Calculations on a neutral Al-on-Au antisite defect (8-fold site) in YAu<sub>2</sub>Al<sub>4</sub>Si in P4/nmm (32-atom supercell) with r2SCAN+SOC yield a mean density of states in a window of roughly ±0.4 eV centred on E<sub>F</sub> of 0.230 states/eV per atom.
Calculations on a neutral Ga-on-Sb antisite defect (next to 2 Al and 2 Ga) in ordered Ga<sub>0.75</sub>Al<sub>0.25</sub>Sb in C222<sub>1</sub> (32-atom supercell) with SCAN+rVV10 (remark: doubtful: the moment doesn't fit the electron count, so bands are partly filled on this k-mesh) yield a net magnetic moment of the simulation cell (spin only) of 0.885 μB and a largest on-site spin moment of 0.110 μB.
Calculations on Cd5ZnS5Te in Cm with TPSS (remark: doubtful: it includes the strain energy of another functional's geometry) yield a formation energy per atom of -0.57 eV per atom.
Calculations on HfMnO<sub>4</sub>(0 1 0) in P2/c (d<sub>slab</sub> = 5.1 Å) with r²SCAN (remark: not the ground state) yield an ionization potential of 7.38 eV.
With WC, we obtain for Cl substituting for N in CaRhN in P4/mmm (1 in 8) (remark: doubtful: it includes the strain energy of another functional's geometry) a substitutional energy of 1.15 eV.
With r2SCAN+D3(BJ), we obtain for Nb<sub>2</sub>WReSe<sub>8</sub> in Pmm2 a mean density of states in a window of roughly ±0.4 eV centred on E<sub>F</sub> of 0.373 states/eV per atom, a spin polarization around the Fermi energy of -23.07 % and a largest on-site spin moment of 0.448 μB.
With HSE03, we obtain for HfGeN<sub>2</sub>O in Cc a theoretical minimum direct band gap of 4.563 eV.
Calculations on ScPdAg in Cmcm with PBEsol yield a Debye temperature (elastic) of 279.8 K.
With EAM (force field), we obtain for Co<sub>2</sub>AgAl(11-20) in P3m1 (d<sub>slab</sub> = 8.1 Å) a surface energy γ of 1.37 J/m2.
With PBEsol, we obtain for Y<sub>3</sub>Co<sub>2</sub>Zn(1 1 0) in P4/mmm (d<sub>slab</sub> = 9.4 Å) a magnetization M of 0.00 μB per atom.
Calculations on BaSr<sub>2</sub>TaN<sub>3</sub> in Amm2 with SG4 yield a theoretical E<sub>gap</sub> of 0.76 eV.
Calculations on ordered In<sub>0.5</sub>Ga<sub>0.5</sub>Se in P4/mmm with optB88-vdW yield a bulk elastic modulus of 54 GPa.